DFT results

## α-PbO2-type TiO2 with 2 In and 2 Sb both substituting for Ti per 8 formula units, lowest-energy arrangement identified, zero stress, space group C2/c
r²SCAN+rVV10 results
remark: not checked against measurements; the α-PbO2-type cell's phonons weren't tested
mean bond distance around In: 2.159 Å
effective coordination number of In: 5.8
mean bond distance around Ti: 1.948 Å
effective coordination number of Ti: 5.7
mean bond distance around Sb: 1.987 Å
effective coordination number of Sb: 6

## the 180° domain wall on (11-20) in wurtzite InN, the armchair inversion boundary, at +4% biaxial strain across the polar axis
r²SCAN+rVV10 results
remark: one structure has almost no gap
mean bond length d_av of In away from the domain wall: 2.195 Å
mean In bond length at the domain wall: 2.195 Å
mean In bond length at the transition state for domain-wall motion: 2.211 Å